Computed values

Ge1 Pt4 Si2 Sn1 Zr4 (space group Pm) was studied in DFT (PBEsol), where its mean atomic volume equals 19.4 A^3/atom. Ga1 S1 (space group R-3m) (biaxially strained by -2% in the (10-10) plane) was studied in rev-vdW-DF2 (remark: doubtful), where its electron effective mass m* equals 0.34 m₀. Ca2Ir4ZnSi3 (space group P-4m2) (on the lattice of Ca2Ir4ZnGe3) was studied in DFT (PBEsol), where its density of states N(E) averaged over approximately EF ± 0.2 eV equals 0.340 states/eV per atom, its shear modulus (VRH average) equals 51.23 GPa, its isotropic Young's modulus in the Voigt–Reuss–Hill (VRH) scheme equals 135.1 GPa, its second-order elastic constant C11 equals 193.6 GPa, its second-order elastic constant C12 equals 84.91 GPa and its second-order elastic constant C13 equals 94.87 GPa. Within GFN1-xTB (tight binding), zinc-blende BeSe (space group F-43m) (-3% biaxial strain in the (111) plane) is found to have a strain energy Es of 23.31 meV/atom and an avg. in-plane stress (+ = tension) of -7.771 GPa. Within r2SCAN meta-GGA, C2 Hf5 N4 Ti1 (space group C2/m) (biaxially strained by +1% in the (001) plane) is found to have a mean atomic volume of 11.7 A^3/atom. Ba1 Ca2 Hg4 (space group Immm) was studied in r2SCAN+SOC (remark: doubtful: it includes the strain energy of another functional's geometry), where its ΔEf equals -0.64 eV/atom. NiPt (space group P2/m) (+1% uniaxial strain along [001]) was studied in MEAM (force field), where its strain energy Es equals 0.820 meV/atom and its axial stress under uniaxial loading (tensile positive) equals 2.010 GPa. Sr2Pt3LiAs4 (space group P-4m2) was studied in HSE06 hybrid DFT, where its calculated electronic band gap equals 0.00 eV.